Relaxed structures from a DFT study of C on O's site next to S on O's site in HfO2 (P21/c); on the O site with 3 Hf at 2.04 to 2.14 Å

They can include metastable forms, forms that only their symmetry keeps from distorting, and reference structures, such as a clean host or a free molecule. Many lattices were held, and may come from another functional. Learned potentials proposed many of the starting structures, and made any amorphous part.

A supercell with the defect (1 C, 48 Hf, 94 O and 1 S atoms, charge +2), relaxed in r2SCAN:
144
Lattice="-4.2489 10.3633 -5.2169 4.2489 10.3633 5.2169 11.0918 -5.1816 -5.2374" pbc="T T T"
Hf 7.758 5.39 -8.983
O 6.152 6.495 -7.953
O 6.671 3.855 -7.754
O 6.65 9.025 -7.729
O 8.482 0.927 -7.102
O 8.468 6.009 -7.06
O 3.383 6.008 -7.023
O 8.459 11.228 -7.038
Hf 5.112 4.946 -6.752
Hf 5.083 10.143 -6.735
Hf 7.301 2.407 -6.343
Hf 2.238 7.484 -6.317
Hf 7.306 7.532 -6.343
O 9.03 3.469 -6.059
O 9.021 8.627 -6.067
O 9.017 -1.699 -6.044
O 3.9 3.437 -6.003
O 3.916 8.617 -6.038
O 5.753 1.265 -5.364
O 10.83 1.261 -5.353
O 10.846 6.439 -5.358
O 10.809 11.592 -5.351
O 10.781 -3.903 -5.343
O 0.611 6.447 -5.338
O 5.734 6.431 -5.342
O 5.717 11.621 -5.336
O 0.745 11.681 -5.269
O 6.226 3.922 -5.126
O 1.154 9.083 -5.083
O 6.222 9.103 -5.12
O 8.072 1.73 -4.452
O 8.058 6.889 -4.456
O 2.94 6.882 -4.41
O 2.991 12.108 -4.39
O 8.034 12.068 -4.442
O -2.311 12.289 -4.266
Hf 9.779 2.828 -4.159
Hf 9.765 7.993 -4.161
Hf 9.749 13.161 -4.156
Hf 9.746 -2.4 -4.118
Hf 4.663 2.802 -4.146
Hf -0.4 7.942 -4.099
Hf 4.671 7.977 -4.138
Hf -0.48 13.174 -4.119
Hf 4.694 13.172 -4.114
Hf 6.936 0.224 -3.774
Hf 11.979 10.614 -3.758
Hf 11.961 0.233 -3.694
Hf 1.771 5.38 -3.692
Hf 6.877 5.408 -3.717
Hf 11.971 5.412 -3.731
Hf 6.87 10.571 -3.705
Hf 6.889 15.736 -3.709
Hf 1.805 10.617 -3.649
O -1.597 9.488 -3.492
O 8.621 -0.842 -3.44
O 3.469 4.289 -3.419
O 8.581 4.307 -3.423
O 3.494 9.494 -3.423
O 8.566 9.454 -3.394
O 3.483 14.668 -3.416
O 8.586 14.653 -3.416
O 5.341 1.333 -2.779
O 10.41 11.706 -2.753
O 10.388 1.349 -2.727
O 0.185 6.544 -2.726
O 5.293 6.494 -2.725
O 10.409 6.541 -2.738
O 0.182 11.703 -2.722
O 5.31 11.684 -2.707
O 5.312 16.833 -2.725
O 5.902 -1.415 -2.583
O 5.797 3.845 -2.513
O 0.633 3.896 -2.48
O 10.905 3.866 -2.526
O 0.689 9.031 -2.504
O 5.796 9.012 -2.501
O 10.92 9.06 -2.536
O 0.668 14.202 -2.514
O 5.801 14.187 -2.486
O 7.547 0.817 -1.783
O 2.474 6.009 -1.777
O 7.647 6.104 -1.842
O 12.721 6.071 -1.826
O 2.508 11.236 -1.784
O 7.626 11.252 -1.817
O 2.487 16.406 -1.823
Hf 9.355 4.989 -1.556
Hf 4.718 -0.155 -1.46
Hf -0.946 5.009 -1.527
Hf 4.218 4.957 -1.534
Hf 4.229 10.138 -1.537
Hf -0.892 10.155 -1.54
Hf 9.338 10.16 -1.54
Hf -0.918 15.316 -1.54
Hf 4.211 15.32 -1.535
Hf 1.225 17.868 -1.184
S 2.364 0.189 -1.07
Hf 6.51 2.449 -1.074
Hf 11.53 2.375 -1.107
Hf 6.442 7.55 -1.087
Hf 1.316 7.566 -1.085
Hf 11.558 7.582 -1.123
Hf 6.438 12.722 -1.078
Hf 1.311 12.754 -1.083
Hf 1.198 2.53 -1.002
O 3.058 3.338 -0.878
O 8.192 3.492 -0.804
O 13.24 3.464 -0.841
O 3.047 8.624 -0.836
O 3.048 13.819 -0.81
O 8.091 8.758 -0.668
O 4.868 6.453 -0.126
O 9.972 6.46 -0.128
O 4.863 11.61 -0.098
O 0.212 3.949 0.112
O 5.34 3.945 0.086
O 10.489 3.94 0.095
O 0.244 9.117 0.095
O 5.346 9.114 0.101
O 10.472 9.11 0.073
O 0.245 14.291 0.097
O 5.364 14.278 0.125
O 0.19 19.434 0.089
O 2.104 17.344 0.687
O 2.015 6.94 0.822
O 7.214 6.855 0.772
O 12.269 6.918 0.802
O 2.061 12.118 0.819
O 7.213 11.955 0.893
Hf 8.95 7.912 1.056
Hf 3.737 7.976 1.059
Hf 3.768 13.196 1.083
Hf 6.009 5.382 1.502
Hf 5.903 10.537 1.481
O 2.636 4.388 1.746
O 2.59 9.537 1.762
O 2.613 14.729 1.769
O 7.548 9.216 2.15
O 4.414 6.489 2.471
O 4.531 11.737 2.509
O 4.787 8.987 2.647
C 7.244 8.908 3.612
Hf 3.315 10.142 3.694
